Relaxed structures from a DFT study of C on Al's site next to Mg on Al's site in Al2O3 (R-3c)

They can include metastable forms, forms that only their symmetry keeps from distorting, and reference structures, such as a clean host or a free molecule. Many lattices were held, and may come from another functional. Learned potentials proposed many of the starting structures, and made any amorphous part.

A supercell with the defect (30 Al, 1 C, 1 Mg and 48 O atoms, charge -1, net moment 1 μB), relaxed in r2SCAN:
80
Lattice="4.7596 8.2438 0 9.5191 0 0 4.7596 -2.7479 -8.6642" pbc="T T T"
Al 9.5 -0.01 -8.424
Al 14.264 0.012 -8.428
Al 16.679 4.117 -8.421
C 11.92 4.165 -7.792
O 5.69 -1.38 -7.573
O 10.421 -1.394 -7.576
O 7.842 -0.174 -7.574
O 12.657 -0.208 -7.612
O 10.145 1.515 -7.616
O 14.933 1.541 -7.565
O 8.096 2.785 -7.564
O 12.697 3.055 -7.561
O 15.012 4.02 -7.565
O 17.419 5.571 -7.571
O 10.537 4.075 -7.512
O 12.539 5.413 -7.519
Mg 11.895 1.384 -6.79
Al 7.136 1.387 -6.75
Al 9.531 5.523 -6.696
Al 14.312 5.479 -6.691
Al 11.907 -1.345 -6.253
Al 7.105 -1.34 -6.214
Al 9.538 2.683 -6.216
Al 14.311 2.765 -6.19
O 4.042 -1.484 -5.412
O 8.773 -1.504 -5.436
O 6.39 0.143 -5.423
O 11.157 0.071 -5.376
O 8.581 1.338 -5.419
O 13.401 1.417 -5.376
O 6.45 2.647 -5.419
O 8.826 4.225 -5.439
O 13.558 4.238 -5.38
O 10.986 5.519 -5.376
O 15.746 5.495 -5.418
O 11.136 2.672 -5.34
Al 4.738 0.022 -4.556
Al 9.535 -0.027 -4.562
Al 7.168 4.141 -4.568
Al 11.89 4.119 -4.528
Al 7.146 1.374 -4.087
Al 11.886 1.361 -4.123
Al 9.517 5.524 -4.054
Al 14.296 5.489 -4.052
O 3.317 0.012 -3.266
O 8.053 -0.01 -3.255
O 10.214 1.287 -3.29
O 7.878 2.861 -3.253
O 5.674 4.073 -3.291
O 7.868 5.374 -3.271
O 10.298 7.006 -3.288
O 14.989 6.977 -3.253
O 5.507 1.273 -3.23
O 12.606 2.857 -3.224
O 10.431 4.152 -3.205
O 12.634 5.382 -3.227
Al 4.745 2.744 -2.401
Al 9.519 2.745 -2.404
Al 11.906 6.871 -2.392
Al 7.143 6.878 -2.223
Al 9.523 0.005 -1.953
Al 4.772 0.007 -1.948
Al 7.129 4.115 -1.943
Al 11.886 4.123 -1.903
O 1.612 -0.015 -1.211
O 6.35 5.527 -1.213
O 8.705 6.868 -1.223
O 6.438 -0.112 -1.08
O 4.019 1.461 -1.051
O 8.786 1.493 -1.113
O 6.205 2.731 -1.081
O 10.956 2.768 -1.056
O 4.007 3.986 -1.089
O 11.184 5.615 -1.058
O 13.388 6.868 -1.056
O 8.761 4.035 -1.042
Al 2.325 1.308 -0.293
Al 4.836 5.465 -0.302
Al 9.468 5.594 -0.277
Al 7.157 1.371 -0.24

A supercell with the defect (30 Al, 1 C, 1 Mg and 48 O atoms, charge -1, net moment 1 μB), relaxed in HSE06:
80
Lattice="4.7596 8.2438 0 9.5191 0 0 4.7596 -2.7479 -8.6642" pbc="T T T"
Al 9.499 -0.011 -8.423
Al 14.265 0.012 -8.427
Al 16.68 4.117 -8.42
C 11.921 4.169 -7.782
O 5.691 -1.38 -7.574
O 10.421 -1.394 -7.576
O 7.841 -0.175 -7.574
O 12.657 -0.21 -7.613
O 10.142 1.516 -7.618
O 14.933 1.542 -7.565
O 8.096 2.784 -7.565
O 12.694 3.064 -7.562
O 15.012 4.02 -7.564
O 17.42 5.57 -7.571
O 10.549 4.078 -7.511
O 12.535 5.405 -7.519
Al 7.136 1.387 -6.751
Mg 11.896 1.386 -6.795
Al 9.533 5.522 -6.696
Al 14.311 5.479 -6.691
Al 11.907 -1.346 -6.252
Al 7.104 -1.339 -6.212
Al 9.537 2.681 -6.214
Al 14.313 2.766 -6.188
O 4.043 -1.485 -5.413
O 8.772 -1.505 -5.437
O 6.39 0.144 -5.423
O 11.157 0.071 -5.377
O 8.581 1.337 -5.419
O 13.401 1.418 -5.376
O 6.452 2.647 -5.418
O 8.827 4.225 -5.441
O 13.559 4.238 -5.378
O 10.986 5.521 -5.374
O 15.746 5.494 -5.418
O 11.134 2.672 -5.339
Al 4.738 0.023 -4.557
Al 9.536 -0.028 -4.564
Al 7.169 4.142 -4.57
Al 11.889 4.119 -4.529
Al 7.146 1.374 -4.085
Al 11.886 1.361 -4.123
Al 9.517 5.525 -4.052
Al 14.296 5.488 -4.05
O 3.318 0.013 -3.267
O 8.053 -0.011 -3.255
O 10.213 1.287 -3.291
O 7.878 2.861 -3.253
O 5.674 4.073 -3.291
O 7.868 5.372 -3.273
O 10.298 7.007 -3.288
O 14.987 6.977 -3.254
O 5.507 1.273 -3.229
O 12.605 2.857 -3.224
O 10.43 4.153 -3.204
O 12.633 5.382 -3.227
Al 4.744 2.744 -2.402
Al 9.519 2.744 -2.405
Al 11.906 6.871 -2.392
Al 7.143 6.878 -2.221
Al 9.523 0.005 -1.953
Al 4.773 0.007 -1.948
Al 7.129 4.114 -1.942
Al 11.885 4.123 -1.903
O 1.611 -0.014 -1.214
O 6.35 5.526 -1.216
O 8.706 6.868 -1.226
O 6.439 -0.113 -1.079
O 4.018 1.461 -1.051
O 8.787 1.494 -1.113
O 6.203 2.731 -1.08
O 10.954 2.769 -1.057
O 4.006 3.984 -1.09
O 11.184 5.615 -1.058
O 13.389 6.867 -1.055
O 8.76 4.035 -1.041
Al 2.323 1.308 -0.296
Al 4.836 5.462 -0.305
Al 9.467 5.596 -0.278
Al 7.158 1.371 -0.24

A supercell with the defect (30 Al, 1 C, 1 Mg and 48 O atoms, charge -1, net moment 1 μB), relaxed in PBEsol:
80
Lattice="4.7596 8.2438 0 9.5191 0 0 4.7596 -2.7479 -8.6642" pbc="T T T"
Al 9.502 -0.007 -8.422
Al 14.266 0.009 -8.425
Al 16.676 4.117 -8.42
C 11.92 4.166 -7.794
O 5.691 -1.381 -7.572
O 10.422 -1.394 -7.577
O 7.841 -0.178 -7.575
O 12.657 -0.209 -7.609
O 10.146 1.515 -7.612
O 14.931 1.543 -7.567
O 8.1 2.787 -7.566
O 12.696 3.06 -7.567
O 15.011 4.018 -7.563
O 17.417 5.571 -7.57
O 10.541 4.073 -7.521
O 12.534 5.411 -7.527
Al 7.136 1.387 -6.757
Mg 11.9 1.386 -6.796
Al 9.531 5.519 -6.7
Al 14.307 5.48 -6.695
Al 11.907 -1.347 -6.251
Al 7.104 -1.34 -6.211
Al 9.539 2.681 -6.212
Al 14.311 2.767 -6.188
O 4.043 -1.487 -5.411
O 8.773 -1.505 -5.435
O 6.389 0.146 -5.426
O 11.159 0.073 -5.377
O 8.578 1.336 -5.421
O 13.398 1.418 -5.376
O 6.453 2.646 -5.421
O 8.827 4.225 -5.439
O 13.556 4.241 -5.381
O 10.985 5.517 -5.377
O 15.744 5.495 -5.417
O 11.138 2.67 -5.342
Al 4.738 0.021 -4.559
Al 9.535 -0.027 -4.565
Al 7.168 4.141 -4.571
Al 11.889 4.12 -4.53
Al 7.146 1.374 -4.086
Al 11.886 1.361 -4.121
Al 9.515 5.525 -4.052
Al 14.297 5.489 -4.05
O 3.316 0.009 -3.264
O 8.054 -0.011 -3.257
O 10.212 1.288 -3.292
O 7.878 2.863 -3.254
O 5.675 4.071 -3.293
O 7.864 5.376 -3.27
O 10.299 7.009 -3.29
O 14.992 6.978 -3.251
O 5.507 1.272 -3.23
O 12.604 2.857 -3.222
O 10.431 4.154 -3.204
O 12.634 5.38 -3.226
Al 4.744 2.743 -2.401
Al 9.519 2.746 -2.405
Al 11.907 6.87 -2.393
Al 7.142 6.878 -2.225
Al 9.522 0.006 -1.952
Al 4.773 0.007 -1.946
Al 7.129 4.114 -1.941
Al 11.887 4.123 -1.9
O 1.613 -0.019 -1.207
O 6.353 5.53 -1.208
O 8.702 6.868 -1.22
O 6.437 -0.114 -1.08
O 4.021 1.463 -1.051
O 8.787 1.494 -1.112
O 6.204 2.731 -1.08
O 10.956 2.767 -1.055
O 4.009 3.987 -1.086
O 11.184 5.615 -1.056
O 13.385 6.87 -1.056
O 8.762 4.031 -1.042
Al 2.329 1.307 -0.292
Al 4.837 5.471 -0.298
Al 9.466 5.591 -0.277
Al 7.156 1.37 -0.241

A supercell with the defect (30 Al, 1 C, 1 Mg and 48 O atoms, charge -1, net moment 1 μB), relaxed in RPBE:
80
Lattice="4.7596 8.2438 0 9.5191 0 0 4.7596 -2.7479 -8.6642" pbc="T T T"
Al 9.501 -0.007 -8.421
Al 14.267 0.009 -8.425
Al 16.676 4.117 -8.419
C 11.92 4.164 -7.808
O 5.687 -1.381 -7.573
O 10.418 -1.394 -7.577
O 7.842 -0.172 -7.575
O 12.659 -0.205 -7.609
O 10.149 1.511 -7.612
O 14.935 1.539 -7.567
O 8.096 2.785 -7.565
O 12.695 3.053 -7.572
O 15.013 4.022 -7.564
O 17.419 5.568 -7.57
O 10.534 4.074 -7.527
O 12.54 5.413 -7.532
Al 7.136 1.386 -6.758
Mg 11.901 1.386 -6.797
Al 9.531 5.518 -6.7
Al 14.307 5.481 -6.695
Al 11.907 -1.347 -6.251
Al 7.103 -1.339 -6.211
Al 9.538 2.68 -6.212
Al 14.313 2.767 -6.188
O 4.041 -1.483 -5.411
O 8.77 -1.502 -5.436
O 6.386 0.143 -5.425
O 11.157 0.071 -5.379
O 8.582 1.334 -5.42
O 13.401 1.418 -5.378
O 6.452 2.65 -5.42
O 8.826 4.221 -5.439
O 13.555 4.236 -5.381
O 10.989 5.517 -5.377
O 15.748 5.495 -5.418
O 11.136 2.674 -5.343
Al 4.737 0.022 -4.559
Al 9.536 -0.028 -4.565
Al 7.169 4.142 -4.57
Al 11.889 4.119 -4.53
Al 7.146 1.374 -4.086
Al 11.886 1.361 -4.121
Al 9.515 5.525 -4.051
Al 14.298 5.489 -4.05
O 3.311 0.009 -3.264
O 8.051 -0.012 -3.256
O 10.215 1.291 -3.291
O 7.88 2.86 -3.253
O 5.671 4.071 -3.292
O 7.866 5.381 -3.27
O 10.301 7.005 -3.289
O 14.996 6.975 -3.252
O 5.509 1.276 -3.23
O 12.605 2.853 -3.222
O 10.427 4.154 -3.203
O 12.637 5.384 -3.226
Al 4.743 2.744 -2.4
Al 9.52 2.746 -2.403
Al 11.908 6.87 -2.391
Al 7.143 6.878 -2.224
Al 9.523 0.005 -1.951
Al 4.773 0.007 -1.946
Al 7.129 4.114 -1.94
Al 11.887 4.123 -1.9
O 1.611 -0.018 -1.204
O 6.354 5.528 -1.204
O 8.704 6.87 -1.218
O 6.436 -0.11 -1.079
O 4.019 1.459 -1.05
O 8.785 1.491 -1.112
O 6.208 2.732 -1.079
O 10.96 2.767 -1.054
O 4.007 3.991 -1.085
O 11.182 5.611 -1.055
O 13.391 6.87 -1.054
O 8.759 4.036 -1.04
Al 2.329 1.306 -0.292
Al 4.838 5.472 -0.295
Al 9.466 5.591 -0.277
Al 7.157 1.371 -0.24
